1. MgZnSi2N4 in Pc, under 5 GPa pressure: HSE06@PBE theoretical band gap 5.23 eV
2. Zn6SSe2Te3 in P3m1: PET-OMat-S (machine-learned potential) (remark: without LO-TO splitting) top optical phonon 294 cm⁻¹
3. Sn2CGe in P3m1: rev-vdW-DF2 density of states within about 0.4 eV of the Fermi level 0.297 states/eV per atom
4. Fe2IrPd in P4/mmm: revPBE net moment 0.00 μB per atom
5. Sr2HfSnO6 in P4/m: PBEsol lattice constant a 5.695 Å, lattice constant c 4.140 Å, density 7.031 g/cm³, mean distance to the nearest neighbour 2.167 Å, shortest distance from Sr to its first shell of neighbours 2.616 Å, longest distance from Sr to its first shell of neighbours 2.847 Å
6. Fe2Pt3Ni3 in P-4m2: EAM (force field) volume 12.2 Å³ per atom
7. 413 MAX phase Ti4AlN3: PET-MAD-S 1.6 (machine-learned potential) (remark: without LO-TO splitting) top optical phonon 594 cm⁻¹ [lab value: highest zone-centre phonon = 596 cm⁻¹ (highest Raman-active mode, E1g, Raman spectroscopy)]
8. Mg2WGeO6 in R3: PBEsol (remark: doubtful: it includes the strain energy of another functional's geometry) energy of formation -2.22 eV per atom
9. NbMo3S8 in Imm2, +2.4% biaxial strain parallel to (010), zero out-of-plane strain: r2SCAN+D3(BJ) theoretical band gap 0.00 eV
10. InScO3 in C2/m: LDA mean electron mass 0.42 electron masses
11. YLuAl2O6 in I-42m: MACE-MPA-0 (machine-learned potential) volume 10.1 Å³ per atom
12. Ga2AlP3 in I-4m2, under 8 GPa pressure: PBE0@PBE theoretical band gap 2.77 eV
13. SnSi3C4 in P3m1: GFN1-xTB (tight binding) bulk modulus 198 GPa
14. ZrTi2N2O in I4mm, +1.5% (100) biaxial strain: PBEsol lattice constant c 13.14 Å, density 6.090 g/cm³, mean distance to the nearest neighbour 2.114 Å, shortest distance from O to its first shell of neighbours 2.161 Å, longest distance from O to its first shell of neighbours 2.315 Å, strain normal to the (100) plane -1.213 %
15. LaHgAl3 in I4mm: PET-MAD-S 1.6 (machine-learned potential) volume 21.6 Å³ per atom
16. MgAl2N2F2 in F-43m: PW91 theoretical band gap 1.04 eV
17. CoCdO3 in C2/c: SevenNet-l3i5 (machine-learned potential) lowest optical phonon at the zone centre (negative if imaginary) 45.73 cm⁻¹
18. Ag2CuSn in Pmn2_1, +0.8% (100) biaxial strain: MACE-MPA-0 (machine-learned potential) energy relative to the unstrained cell 0.528 meV/atom, mean in-plane stress, positive in tension 0.588 GPa
19. YAlGa6N8 in C2/m: SevenNet-0 (machine-learned potential) lowest optical phonon at the zone centre (negative if imaginary) -224.2 cm⁻¹
20. La2TiMnO6 in Fm-3m: LDA lowest optical phonon at the zone centre (negative if imaginary) -131.9 cm⁻¹
21. PdCu7In4 in P-3m1: r2SCAN density 9.307 g/cm³, mean distance to the nearest neighbour 2.631 Å, lattice constant a 4.368 Å, lattice constant c 10.91 Å, mean distance from the Pd site to its 8 nearest neighbours 2.765 Å
22. NbMo in Cmm2, -0.5% (001) biaxial strain: PET-OMAD-S (machine-learned potential) volume 16.3 Å³ per atom
23. Sn2GeTe3 in P-3m1, -2% (0001) biaxial strain: MS2 mean in-plane stress, positive in tension -1.505 GPa
24. YSc2InN4 in I4/mmm, [110], [001] shear strain component = +6.75%: r2SCAN mean distance to the nearest neighbour 2.304 Å, shortest distance from In to its first shell of neighbours 2.307 Å, longest distance from In to its first shell of neighbours 2.337 Å
25. lithium zinc antimonide (LiZnSb) in P4/nmm, +1.5% (100) biaxial strain: r2SCAN lattice constant c 6.944 Å, density 5.019 g/cm³, mean distance to the nearest neighbour 2.793 Å, shortest distance from Sb to its first shell of neighbours 2.741 Å, longest distance from Sb to its first shell of neighbours 3.100 Å [lab value: unstrained LiZnSb (GaGeLi type, P63mc): density = 5.222 g/cm³]
26. NaLiS2 in P3m1, +0.5% (0001) biaxial strain: PBEsol+D3 theoretical smallest direct gap 1.125 eV
27. Al2SeS in Pmn2_1: PBE longest distance from Se to its first shell of neighbours 2.479 Å
28. CoPd2Ni in Cm: EAM (force field) lowest optical phonon at the zone centre (negative if imaginary) 94.86 cm⁻¹
29. GaAlPAs in Pmm2, +1% (001) biaxial strain: HSE03 theoretical band gap 1.86 eV
30. AuAg3In in R3m, +1.5% (0001) biaxial strain: PBEsol lattice constant a 3.015 Å, lattice constant c 34.62 Å, density 11.62 g/cm³, mean distance to the nearest neighbour 2.864 Å, shortest distance from In to its first shell of neighbours 2.962 Å, longest distance from In to its first shell of neighbours 3.015 Å
31. BeZnSe2 in P3m1, [1-100], [0001] shear strain component = +1.5%: PBEsol lowest optical phonon at the zone centre (negative if imaginary) 70.88 cm⁻¹
32. ZrO2 in Pca21, +1.2% uniaxial strain along [001]: PBEsol longest distance from O to its first shell of neighbours 2.256 Å, mean transverse strain -0.281 %